Computed values

Q: What does DFT-LDA give for MgYIr2Ge2 in P-3m1?
A: The mean density of states in a window of roughly ±0.2 eV centred on E_F is 0.440 states/eV per atom.

Task: estimate the r²SCAN result for NbTaMo4 in Cmmm.
Answer: mean density of states in a window of roughly ±0.2 eV centred on E_F 0.409 states/eV per atom

Q: What does TPSS give for YNiBi in P63/mmc (remark: doubtful: the k-mesh, or the interpolation on it, may be too coarse)?
A: The mean density of states in a window of roughly ±0.2 eV centred on E_F is 0.436 states/eV per atom.

Task: estimate the rev-vdW-DF2 result for SrHgSn in P63mc (+1% uniaxial strain along [0001]).
Answer: mean density of states in a window of roughly ±0.2 eV centred on E_F 0.187 states/eV per atom

Q: What does SOGGA give for Nb2WCN2 in Amm2 (+1.5% shear strain between [010] and [001])?
A: The mean density of states in a window of roughly ±0.2 eV centred on E_F is 0.180 states/eV per atom, the total energy per atom referenced to zero strain is 1.464 meV/atom and the shear stress is 3.017 GPa.

Q: What does TPSS give for Sr2CuO4 in I4/mmm?
A: The mean density of states in a window of roughly ±0.2 eV centred on E_F is 0.499 states/eV per atom.

Q: What does GGA-PBEsol give for Hf4GaPb in I422 (on the lattice of Hf4AlPb)?
A: The mean density of states in a window of roughly ±0.2 eV centred on E_F is 0.610 states/eV per atom.

Task: estimate the r²SCAN+SOC result for W2Ru3Al3 in Amm2.
Answer: mean density of states in a window of roughly ±0.2 eV centred on E_F 0.396 states/eV per atom

Q: What does HSE give for TiTaRu4Al2 in P4/mmm?
A: The mean density of states in a window of roughly ±0.2 eV centred on E_F is 0.467 states/eV per atom.

Task: estimate the optB88-vdW+U result for Sr6AlFeO2 in Fm-3m (-1.5% [111] uniaxial strain).
Answer: mean density of states in a window of roughly ±0.2 eV centred on E_F 1.213 states/eV per atom, spin polarization ratio near the Fermi energy -62.24 % and maximum spin magnetic moment on a single atom 3.551 μB

Q: What does vdW-DF give for MgAgAl4 in C2/m (ε_biax = +0.8% in the (001) plane)?
A: The mean density of states in a window of roughly ±0.2 eV centred on E_F is 0.387 states/eV per atom, the total energy per atom referenced to zero strain is 0.914 meV/atom and the mean in-plane stress σ_∥ (positive = tensile) is 0.535 GPa.

Task: estimate the BLYP result for BaPtIn3 in I4mm.
Answer: mean density of states in a window of roughly ±0.2 eV centred on E_F 0.566 states/eV per atom

Q: What does optB88-vdW give for Ag3SbTe4 in I-42m?
A: The mean density of states in a window of roughly ±0.2 eV centred on E_F is 0.347 states/eV per atom.

Q: What does PBEsol+SOC give for CoPt8 in I4/mmm?
A: The mean density of states in a window of roughly ±0.2 eV centred on E_F is 1.417 states/eV per atom, the maximum spin magnetic moment on a single atom is 2.049 μB and the maximum absolute local orbital moment is 0.048 μB.

Q: What does r²SCAN+rVV10 give for W3VCN in Imm2?
A: The mean density of states in a window of roughly ±0.2 eV centred on E_F is 0.376 states/eV per atom.

Q: What does WC give for NbVN2 in Imm2 (+2.4% [001] uniaxial strain)?
A: The mean density of states in a window of roughly ±0.2 eV centred on E_F is 0.159 states/eV per atom and the Fermi velocity averaged over the Fermi surface is 2.690 10⁵ m/s.